Ca4Al6O13 (space group I-43m), C substituting for Al, 1 in 12; DFT-r2SCAN; energy of substitution: 7.93 eV
fergusonite NbLuO4 (space group C2/c), substitutional Sn impurity at the Lu site (SnLu), sublattice concentration 1/4; r²SCAN+rVV10; energy of substitution: 7.44 eV
RuW3 (space group Pm-3n), substitutional Zr impurity at the W site (ZrW), sublattice concentration 1/24; MS0 (remark: doubtful: it includes the strain energy of another functional's geometry); energy of substitution: -0.19 eV
In6Au5Sb4 (space group P1), substitutional Pb impurity at the In site (PbIn) (site 5 of 6), sublattice concentration 1/12; DFT-HSE06 (remark: doubtful: it includes the strain energy of another functional's geometry); energy of substitution: 0.32 eV
HfMoNi6 (space group P-6m2), Co substituting for Ni (site 1 of 2), 1 in 18; DFT-HSE06; energy of substitution: 0.89 eV
Sn3In7 (space group P6_3mc), substitutional Mg impurity at the In site (MgIn) (6-fold site), sublattice concentration 1/28; vdW-DF2; energy of substitution: -0.01 eV
Zn2Sr3Ba (space group P4mm), substitutional Zr impurity at the Sr site (ZrSr) (13-fold site), sublattice concentration 1/12; DFT-PBEsol; energy of substitution: 1.21 eV
AuSbS2 (space group P-1), substitutional Cd impurity at the Sb site (CdSb), sublattice concentration 1/8; DFT-r2SCAN (remark: doubtful: it includes the strain energy of another functional's geometry); energy of substitution: 0.43 eV
cubic ZrBaO3 (space group Pm-3m), substitutional Nb impurity at the Zr site (NbZr), sublattice concentration 1/8; DFT-r2SCAN; energy of substitution: 2.85 eV
AuCo2Sc5 (space group Fmmm), substitutional Li impurity at the Au site (LiAu), sublattice concentration 1/4; PET-OMat-S (machine-learned potential); energy of substitution: 2.51 eV
In3La9N2 (space group P-3m1), substitutional Pb impurity at the In site (PbIn) (site 2 of 2), sublattice concentration 1/6; AM05 (remark: doubtful: it includes the strain energy of another functional's geometry); energy of substitution: -0.34 eV
BaCN2 (space group R-3c), Ca substituting for Ba, 1 in 12; BEEF-vdW (remark: doubtful: it includes the strain energy of another functional's geometry); energy of substitution: 0.05 eV
wolframite TaInO4, substitutional Mo impurity at the Ta site (MoTa), sublattice concentration 1/4; DFT-PBEsol; energy of substitution: 3.92 eV
Ti3Cu2O8 (space group C2/m), substitutional Nb impurity at the Ti site (NbTi) (site 1 of 2), sublattice concentration 1/6; DFT-PBEsol (remark: not the ground state); energy of substitution: 0.46 eV
In9LaCa2 (space group P4/mmm), substitutional Mg impurity at the Ca site (MgCa), sublattice concentration 1/4; PET-OMAD-S (machine-learned potential); energy of substitution: 1.38 eV
GaIn7Se6S2 (space group P3m1), substitutional Pb impurity at the In site (PbIn) (site 2 of 7), sublattice concentration 1/21; SevenNet-0+D3(BJ) (machine-learned potential); energy of substitution: 0.56 eV
chalcopyrite ZnSnP2 (space group I-42d), Ni substituting for Zn, 1 in 8; MACE-MPA-0 (machine-learned potential); energy of substitution: 0.29 eV
Fe3TiC (space group Pm-3m), substitutional Hf impurity at the Ti site (HfTi), sublattice concentration 1/8; rMS-RPBEl (remark: doubtful: it includes the strain energy of another functional's geometry); energy of substitution: -0.13 eV
YHfGe (space group P4/nmm), Sc substituting for Hf, 1 in 8; r²SCAN+SOC; energy of substitution: -0.17 eV
Ni2Pt2GeSi (space group P4mm), substitutional Pd impurity at the Ni site (PdNi), sublattice concentration 1/8; r²SCAN+rVV10; energy of substitution: 0.24 eV
CuSc3 (space group Pnma), substitutional Li impurity at the Cu site (LiCu), sublattice concentration 1/8; SevenNet-l3i5 (machine-learned potential); energy of substitution: 1.32 eV
Zr4C2TeSe (space group P-6m2), substitutional Ti impurity at the Zr site (TiZr) (site 1 of 2), sublattice concentration 1/16; DFT-HSE06; energy of substitution: 0.71 eV
Cu4Y (space group Fmmm), substitutional Sc impurity at the Y site (ScY), sublattice concentration 1/6; MACE-MPA-0 (machine-learned potential); energy of substitution: 0.18 eV
NiIn6 (space group P4/mmm), Cd substituting for In (site 3 of 3), 1 in 24; BEEF-vdW (remark: doubtful: it includes the strain energy of another functional's geometry); energy of substitution: 0.01 eV
Rb2CuF5 (space group P4/mmm), Cl substituting for F (5-fold site), 1 in 20; r²SCAN+D4; energy of substitution: 2.26 eV
D022 Al3V (space group I4/mmm), substitutional Pt impurity at the Al site (Pt_Al) (site 1 of 2), sublattice concentration 1/27; vdW-DF3-opt2; energy of substitution: -0.14 eV
Al5Ga2InP8 (space group Pm), substitutional B impurity at the Al site (BAl) (site 3 of 5), sublattice concentration 1/10; r²SCAN+D3(BJ)-ATM+SOC; energy of substitution: 1.92 eV
defect chalcopyrite Al2HgS4, substitutional Ge impurity at the Al site (GeAl) (site 2 of 2), sublattice concentration 1/16; MACE-MPA-0+D3(BJ) (machine-learned potential); energy of substitution: 2.28 eV
GaIn5P5As (space group P3m1), substitutional Sb impurity at the P site (SbP) (site 4 of 5), sublattice concentration 1/20; optPBE-vdW (remark: doubtful: it includes the strain energy of another functional's geometry); energy of substitution: 0.70 eV
Mo3TaC2N2 (space group P-6m2), substitutional Cl impurity at the C site (ClC), sublattice concentration 1/8; r²SCAN+SOC (remark: doubtful: it includes the strain energy of another functional's geometry); energy of substitution: 1.93 eV
γ′-Co3Ti, substitutional Au impurity at the Co site (AuCo), sublattice concentration 1/24; DFT-r2SCAN (remark: doubtful); energy of substitution: 0.17 eV
wurtzite ZnSe (space group P6_3mc), substitutional Ag impurity at the Zn site (AgZn), sublattice concentration 1/18; DFT-PBEsol; energy of substitution: 1.90 eV